ordered chalcopyrite zinc tin phosphide, (110) slab, 7.9-Å-thick slab by LDA -> EA 4.7 eV [experiment: ZnSnP2 (chalcopyrite, I-42d): electron affinity 4.25 eV]
MoW7 (space group P-4m2) by PBEsol -> D(E) averaged from about 0.4 eV below to about 0.4 eV above E_F 0.463 states/eV per atom
In2SeS (space group P63mc), sheet, 1 layer by PET-OMat-S+D3(BJ) (machine-learned potential) -> formation energy per atom -0.5 eV/atom
MgSSeZn (space group Pmm2), Cu-for-Zn substitution, 1-in-8 replacement by PBE (remark: doubtful) -> total spin moment m_s of the cell 0.997 Bohr magnetons, max. atomic spin moment m_s 0.321 Bohr magnetons
SSeZr (space group P63mc), neutral native Se interstitial, 24 atoms per supercell by rev-vdW-DF2 -> D(E) averaged from about 0.4 eV below to about 0.4 eV above E_F 0.340 states/eV per atom
Be3CdS2Te2 (space group R3m), (11-20) slab, 5.9-Å-thick slab by MACE-MPA-0 (machine-learned potential) -> surface energy per unit area 0.3 J/m²
CdPSe3 (space group R-3) by r2SCAN+D3(BJ) -> theoretical E_gap 1.7 eV [experiment: band gap 2.28 eV (rhombohedral)]
W2MoS3Se3 (space group Cm), sheet, 2 layers by PBE+D3(BJ) (remark: doubtful) -> valence band maximum below the vacuum level 4.8 eV
HfO2 (space group P42/nmc), (100) surface, 7.1 Å film by AM05 (remark: doubtful: it includes the strain energy of another functional's geometry) -> surface energy per unit area 1.1 J/m²
AgAl (space group R-3m), (11-20) surface, 8.7 Å film by PBEsol -> surface energy per unit area 1.1 J/m²
AgLiCl2 (space group R-3m), (10-10) surface, 7.5 Å film by PBE (remark: doubtful: it includes the strain energy of another functional's geometry) -> surface energy per unit area 0.3 J/m²
Ga4PAs2Sb (space group P3m1), Se substituting for P, 1 in 4 by PBEsol (remark: doubtful) -> substitutional energy 0.2 eV
Ge2Si3 (space group C2/m), (001) slab, 10.6 Å thick hydrogen-passivated film by HSE06@PBE -> valence band maximum below the vacuum level 5.1 eV
W2S3Se (space group Pm), sheet, 1 layer by r2SCAN+D3(BJ) -> valence band maximum below the vacuum level 5.7 eV
FeMnO7V2 (space group C2), neutral O vacancy defect (site 4 of 4), 33 atoms per supercell by r2SCAN+rVV10 (remark: doubtful: the moment doesn't fit the electron count, so bands are partly filled on this k-mesh) -> theoretical widest DOS gap near the Fermi level E_F 0.331 eV, theoretical occupied-unoccupied gap 0.000 eV
δ-tungsten mononitride (space group P-6m2), (11-20) slab, 5.7-Å-thick slab by PBE -> electronic DOS g(E_F) 0.281 states/eV per atom